{"formula": "Sc-segregated Mo(001)/TiN(001) coincidence interface", "case": "one solute atom per 0.79 nm², matched at 8:9 surface cells, rotated by 45°, TiN strained by -0.7% and -0.7%", "xc": "RPBE", "remark": "the same calculation in r2SCAN missed its lab check; an idealized interface, with no sites tried inside the TiN", "Rice-Wang embrittlement energy per solute atom, signed negative for embrittlers and positive for cohesion enhancers, solute ending up on the Mo fracture surface [eV]": -0.35}
{"formula": "Sn at the Ir(111)/TiN(111) coincidence interface with N-terminated TiN", "case": "one solute atom per 1.02 nm², matched at 16:13 surface cells, rotated by 13.9°, TiN strained by 0.8% and 0.8%", "xc": "DFT (PBEsol)", "remark": "the same calculation in r2SCAN missed its lab check; an idealized interface, with no sites tried inside the TiN", "Rice-Wang embrittlement energy per solute atom, signed negative for embrittlers and positive for cohesion enhancers, solute ending up on the Ir fracture surface [eV]": -1.42}
{"formula": "La at the Σ5 (310)[001] symmetric tilt grain boundary in fcc Cu", "case": "one solute atom per 0.81 nm²", "xc": "r2SCAN meta-GGA", "remark": "only its sign was checked against measurements", "ΔW_sep per solute atom (Rice-Wang), as-cleaved solute site, negative for embrittlement [eV]": -0.91, "ΔW_sep (solute at its as-cleaved surface site) [J/m²]": -0.18}
{"formula": "Bi at the bcc Mo Σ19 (116)[1-10] symmetric tilt boundary", "case": "one solute atom per 0.61 nm²", "xc": "RPBE", "remark": "only its sign in r2SCAN was checked against measurements", "Rice-Wang change in work of separation per solute atom, solute at its most stable site on either fracture surface (negative if embrittling) [eV]": -2.52}
{"formula": "silver solute at the Σ5 (210)[001] coincidence-site-lattice symmetric tilt boundary in bcc tungsten", "case": "one solute atom per 0.90 nm²", "xc": "r2SCAN meta-GGA", "remark": "only its sign was checked against measurements", "ΔW_sep per solute atom (Rice-Wang), as-cleaved solute site, negative for embrittlement [eV]": -0.43, "ΔW_sep (solute at its as-cleaved surface site) [J/m²]": -0.08}
{"formula": "silver at the Σ3 (111)[1-10] symmetric tilt grain boundary in fcc rhodium", "case": "one solute atom per 0.75 nm²", "xc": "DFT (PBEsol)", "remark": "only its sign in r2SCAN was checked against measurements", "Rice-Wang change in work of separation per solute atom, solute at its most stable site on either fracture surface (negative if embrittling) [eV]": -0.97}
{"formula": "C at the coincidence interface of Rh(111) with TiN(001)", "case": "one solute atom per 1.00 nm², matched at 16:11 surface cells, rotated by 4.3°, TiN strained by 2.4% and -0.8%", "xc": "r2SCAN meta-GGA", "remark": "this method missed its lab check; an idealized interface, with no sites tried inside the TiN; the host has moments that may be an artifact", "Rice-Wang embrittlement energy per solute atom, signed negative for embrittlers and positive for cohesion enhancers, solute ending up on the Rh fracture surface [eV]": -0.12, "segregation-induced change in ideal work of fracture per unit area, solute ending up on the Rh fracture surface [J/m²]": -0.02}
{"formula": "Mn substituting for Ti at the coincidence interface of C54 TiSi2(001) with Ti-terminated TiN(111)", "case": "one solute atom per 1.38 nm², matched at 7:19 surface cells, rotated by 4.2°, TiN strained by -3.1% and -3.6%, with a the shortest axis and c the longest", "xc": "RPBE", "remark": "the same calculation in r2SCAN missed its lab check; an idealized interface, with no sites tried inside the TiN; the host has moments that may be an artifact; the interface was relaxed in a higher electronic state; the conductor would break within itself first", "Rice-Wang embrittlement energy per solute atom, signed negative for embrittlers and positive for cohesion enhancers, solute ending up on the TiSi2 fracture surface [eV]": -0.08}